| crystal | symmetry | case | functional | remark | magnetic moment [Bohr magnetons per atom] |
|---|---|---|---|---|---|
| MnRh2Ga | Fm-3m | (110) surface, 8.4 Å film | DFT (LDA) | - | 1.0 |
| Mn4GaAl5 | C2/m | (100) surface, 11.8 Å film | BLYP | - | 1.0 |
| Co3Ni5 | #65 | - | DFT (PBEsol) | - | 1.0 |
| CsTiTe2 | #15 | (001) surface plane, t_film = 5.9 Å | DFT (PBEsol) | - | 0.2 |
| Co6Fe3Al2In | #71 | - | vdW-DF-cx | - | 1.2 |
| ThCr2Si2-type SmCo2Si2 | - | - | PBEsol+SOC | - | 1.1 |
| Sr2Mn3As2O2 | #139 | - | DFT (PBEsol) | - | 0.8 |
| dicobalt germanide | #129 | - | rev-vdW-DF2 | - | 0.6 |
| MnCuGa | #187 | - | DFT (r2SCAN) | - | 1.2 |
| NaRuBi2O6 | #14 | (001) surface plane, t_film = 16.0 Å | DFT (PBEsol) | not the ground state; doubtful: two programs disagree under PBEsol | 0.3 |
| Sc3MnAl3Si2 | #189 | (10-10) surface plane, t_film = 11.4 Å | hybrid DFT (HSE06) | not the ground state | 0.3 |
| K2NaUCl6 | #225 | - | DFT (PBEsol) | - | 0.3 |